Computed values

| Formula | Space group | Theory | Result |
|---|---|---|---|
| In2O5Ta | Pc | r2SCAN meta-GGA | calculated direct gap E_g^dir 1.29 eV |
| cesium tellurite | P-3m1 | HSE06 hybrid DFT | calculated VBM–CBM gap 4.7 eV |
| D019 Co3Pt | P6_3/mmc | r2SCAN meta-GGA | formation enthalpy -0.1 eV atom⁻¹ |
| CoMnTi2 | Fm-3m | r2SCAN meta-GGA | volume 13 Å³/atom |